r2SCAN+rVV10 gives Sc2BC2 (space group I4/mmm) a largest plasma energy ħω_p along any direction of 5.38 eV and a ħω_p,max − ħω_p,min of 2.42 eV.

r2SCAN+rVV10 predicts that Mo2PdPb2Se4 (space group P-3m1, No. 164) has a largest plasma energy ħω_p along any direction of 4.63 eV and an average basal-plane plasma frequency ω_pl of 4.63 eV.